First-principles data

When the (010) face of Ru2PAs (Pmc2_1) (19.4 Å thick film) is calculated with PBEsol, the work function Φ is 4.3 eV.
When a 2D slab of MoReS2Te2 (Cm) (2L) is calculated with optB86b-vdW (remark: doubtful), the work function Φ is 3.9 eV.
When the (100) face of MnFeGe2 (P2_1) (4.6 Å thick film) is calculated with PBE, the work function Φ is 4.6 eV.
We ran r2SCAN on the (100) surface of TiNiAl2 (I4/mmm) (4.3 Å film) and found that its work function Φ is 4.3 eV.